First-principles data

Ir diffusion along the coincidence interface of Rh(111) with Al-terminated α-Al2O3(0001), matched at 3:1 surface cells, rotated by 30°, Al2O3 strained by -2.2% and -2.2% by RPBE (remark: the same calculation in r2SCAN missed its lab check; an idealized interface; the cell's two interfaces act on each other across the thin layer) → substitutional Ir energy relative to the most stable Ir site there 0.00 eV, relative energy of the substitutional Ir–vacancy pair on Rh sites, referenced to the most stable Ir state there 0.55 eV